According to DFT-PBEsol, Al substituting for Ti at the coincidence interface of C54 TiSi2(001) with Si-terminated 3C-SiC(111) (area per solute 0.59 nm², commensurate at 3:7 surface cells, twist angle of 10.7°, in-plane strains of 1.6% and 1% in SiC, lattice axes labelled a < b < c) (remark: the same calculation in r2SCAN missed its lab check; an idealized interface, with no sites tried inside the SiC) has a ΔW_sep per solute atom (Rice-Wang), solute on the TiSi2 fracture surface, negative for embrittlement of -1.06 eV.

According to DFT-r2SCAN, Al substituting for Co at the coincidence interface of Si-terminated CoSi2(111) with Ru(0001) (one solute per 0.86 nm² of interface, lattice-matched at 7:13 surface cells with a 5.2° twist, mismatch strain of 2% and 2% taken up by Ru) (remark: this method missed its lab check; an idealized interface, with no sites tried inside the Ru; the conductor would break within itself first) has a ΔW_sep per solute atom (Rice-Wang), solute on the CoSi2 fracture surface, negative for embrittlement of 0.07 eV and a change in ideal work of separation per unit area on solute segregation, solute remaining on the CoSi2 surface of 0.01 J m⁻².